DFT results

compound & symmetry & method & vibrational free energy at 50 K [meV atom⁻¹] & vibrational free energy at 100 K [meV atom⁻¹] & vibrational free energy at 200 K [meV atom⁻¹] & vibrational free energy at 298 K [meV atom⁻¹] & vibrational free energy at 600 K [meV atom⁻¹] & vibrational free energy at 1000 K [meV atom⁻¹] \\
\hline
BaNi3V2O8(OH)2 & R-3m & r2SCAN+U & 96 & 94 & 84 & 68 & -15 & -177 \\
BiCa2OSbSr2 & I4mm & r2SCAN+rVV10 & 27 & 22 & 0.0 & -33 & -179 & -432 \\
Cs2Li2Te4Th & C2/m & r2SCAN+rVV10 & 22 & 14 & -16 & -57 & -225 & -509 \\
Na3ScSe6Y2 & C2/m & r2SCAN+rVV10 & 27 & 22 & 2 & -30 & -172 & -420 \\